Computed values

crystal; space group; case; method; remark; result
V8N; P42/mnm; -; GAM; -; DOS near E_F (about ±0.4 eV) 1.106 states/eV per atom
EuIrAl₄Si₂; P4/mmm, no. 123; Ni_Ir, 1 out of 4; r2SCAN; -; "DOS near E_F (about ±0.4 eV) 0.410 states/eV per atom; spin polarization ratio near the Fermi energy 48.82 %; total magnetization of the cell 27.51 μB; highest spin moment of any atom 6.830 μB"
Sc₃S₄; P1̄, no. 2; -; r2SCAN; -; DOS near E_F (about ±0.4 eV) 0.304 states/eV per atom
Zr₈C₅N₃; R3̄m, no. 166; -; HSE06; -; "DOS near E_F (about ±0.4 eV) 0.194 states/eV per atom; isotropic shear modulus μ (Hill approximation) 190.5 GPa; VRH-averaged elastic modulus E 456.6 GPa; elastic stiffness constant C11 506.3 GPa; elastic stiffness constant C12 125.0 GPa; elastic stiffness constant C13 127.8 GPa"
W3CoB3; Cmcm; -; LDA; -; DOS near E_F (about ±0.4 eV) 0.431 states/eV per atom
BaNi₄Ga₆; P6̄m2, no. 187; -; PBEsol; -; DOS near E_F (about ±0.4 eV) 0.429 states/eV per atom
Nb₂W₂SeTe₇; P3m1, no. 156; Sb_Te (site 6 of 7), 1 out of 21; r2SCAN+rVV10; -; DOS near E_F (about ±0.4 eV) 0.509 states/eV per atom
CrAl₃; I4/mmm, no. 139; Sb_Cr, 1 out of 8; r2SCAN; -; "DOS near E_F (about ±0.4 eV) 0.315 states/eV per atom; spin polarization ratio near the Fermi energy -3.40 %; total magnetization of the cell 3.396 μB; highest spin moment of any atom 3.059 μB"
Hf₂TaSe₆; -; neutral V_Hf in a sheet, 27-atom simulation cell; r2SCAN; doubtful; DOS near E_F (about ±0.4 eV) 0.292 states/eV per atom
NbW3Se4Te4; P3m1; Bi substituting for W (site 2 of 3), 1 in 9; r2SCAN+rVV10; -; DOS near E_F (about ±0.4 eV) 0.358 states/eV per atom
Sc3In5; Cmmm; -; optPBE-vdW; -; DOS near E_F (about ±0.4 eV) 0.656 states/eV per atom
KPrTe4; P4/nbm; -; r2SCAN; -; "DOS near E_F (about ±0.4 eV) 0.795 states/eV per atom; spin polarization ratio near the Fermi energy 88.30 %; highest spin moment of any atom 1.946 μB"